{"formula": "Cs2Rb2OI2", "sg": "I4/mmm", "xc": "HSE06", "calculated Eg^dir [eV]": 2.36, "calculated energy gap including spin-orbit interaction [eV]": 2.36, "calculated smallest direct gap including spin–orbit coupling (SOC) [eV]": 2.36}
{"formula": "SrLaCuOsO6", "sg": "P1", "xc": "HSE06", "calculated Eg^dir [eV]": 2.47}
{"formula": "tetragonal CrZrSbO6", "sg": "P42nm, tetragonal", "xc": "HSE06", "calculated Eg^dir [eV]": 4.26, "calculated energy gap including spin-orbit interaction [eV]": 4.26}
{"formula": "triclinic AgBrCl6", "sg": "P-1, triclinic", "xc": "HSE06", "calculated Eg^dir [eV]": 1.55, "calculated energy gap including spin-orbit interaction [eV]": 1.52}